Simulation summary

* FeNbTe₄ (Pm, monoclinic): rev-vdW-DF2 cell volume per atom 24.5 Å3/atom